Computed values

orthorhombic silver metagermanate (Pmmn, #59) by DFT-PBEsol => shear modulus (VRH average) 26.27 GPa, Young's modulus (Voigt–Reuss–Hill average) 72.62 GPa, ν_VRH 0.382, aggregate compressional wave velocity V_P 4.470 km s⁻¹, aggregate shear-wave velocity V_S 1.952 km s⁻¹, Debye temperature (elastic) 275.6 K
trigonal CdHgZnTe₃ (P3m1, #156) by PET-OMAD-S (machine-learned potential) => shear modulus (VRH average) 14.11 GPa, Young's modulus (Voigt–Reuss–Hill average) 38.09 GPa, stiffness matrix element C11 63.75 GPa, stiffness matrix element C12 31.40 GPa, stiffness matrix element C13 29.43 GPa, stiffness matrix element C33 72.26 GPa
rhombohedral gallium phosphide (R3̄m, #166) by DFT-PBE => shear modulus (VRH average) 49.99 GPa, Young's modulus (Voigt–Reuss–Hill average) 120.9 GPa, structural energy difference relative to the Pa3̄ form -41.78 meV per atom [expt.: GaP (F-43m): Young's modulus = 142 GPa; GaP (zincblende, F-43m): shear modulus = 58 GPa (isotropic polycrystal average)]
trigonal Cd₂HgS₂Te (P3m1, #156) by PET-OMAD-S (machine-learned potential) => shear modulus (VRH average) 13.61 GPa, Young's modulus (Voigt–Reuss–Hill average) 37.51 GPa, stiffness matrix element C11 73.99 GPa, stiffness matrix element C12 40.25 GPa, stiffness matrix element C13 37.24 GPa, stiffness matrix element C33 82.98 GPa
Y2InGa5 (I4/mmm), on the lattice of Y2Al5In by MACE-MPA-0 (machine-learned potential) => shear modulus (VRH average) 39.43 GPa, Young's modulus (Voigt–Reuss–Hill average) 98.62 GPa, stiffness matrix element C11 127.2 GPa, stiffness matrix element C12 27.23 GPa, stiffness matrix element C13 44.06 GPa, stiffness matrix element C33 107.8 GPa
CaF2-type cobalt disilicide by PET-OMat-S (machine-learned potential) => shear modulus (VRH average) 79.50 GPa, Young's modulus (Voigt–Reuss–Hill average) 207.6 GPa, stiffness matrix element C11 253.6 GPa, stiffness matrix element C12 139.9 GPa, stiffness matrix element C44 99.53 GPa [expt.: Young's modulus = 160 GPa, C11 = 225 GPa (single crystal, 298 K, ultrasonic), C12 = 138 GPa (single crystal, 298 K, ultrasonic), C44 = 84 GPa (single crystal, 298 K, ultrasonic)]
rhombohedral MgGeSSe (R3m, #160) by PET-MAD-S 1.6 (machine-learned potential) => shear modulus (VRH average) 26.55 GPa, Young's modulus (Voigt–Reuss–Hill average) 69.63 GPa, stiffness matrix element C11 105.7 GPa, stiffness matrix element C12 46.21 GPa, stiffness matrix element C13 35.63 GPa, stiffness matrix element C33 108.2 GPa
tetragonal Mg₂SSe (P4̄m2, #115) by CHGNet 0.3.0 (machine-learned potential) => shear modulus (VRH average) 6.53 GPa, Young's modulus (Voigt–Reuss–Hill average) 18.79 GPa, stiffness matrix element C11 61.55 GPa, stiffness matrix element C12 42.88 GPa, stiffness matrix element C13 49.70 GPa, stiffness matrix element C33 55.05 GPa
monoclinic Cu₃ZnSSe₃ (Pm, #6) by PET-OMat-S (machine-learned potential) => shear modulus (VRH average) 13.50 GPa, Young's modulus (Voigt–Reuss–Hill average) 37.96 GPa
monoclinic ZrHfMoSi₆ (P2, #3) by MACE-MPA-0 (machine-learned potential) => shear modulus (VRH average) 99.09 GPa, Young's modulus (Voigt–Reuss–Hill average) 252.2 GPa, ν_VRH 0.273, aggregate compressional wave velocity V_P 7.020 km s⁻¹, aggregate shear-wave velocity V_S 3.925 km s⁻¹, Debye temperature (elastic) 523.7 K
cubic perovskite cesium lead fluoride by PBE+D3(BJ) => shear modulus (VRH average) 17.83 GPa, Young's modulus (Voigt–Reuss–Hill average) 46.70 GPa, stiffness matrix element C11 86.11 GPa, stiffness matrix element C12 18.30 GPa, stiffness matrix element C44 11.25 GPa
FeCu3 (P4/mmm) by EAM (force field) (remark: doubtful) => shear modulus (VRH average) 40.47 GPa, Young's modulus (Voigt–Reuss–Hill average) 110.0 GPa, ν_VRH 0.359, aggregate compressional wave velocity V_P 4.631 km s⁻¹, aggregate shear-wave velocity V_S 2.172 km s⁻¹, Debye temperature (elastic) 318.6 K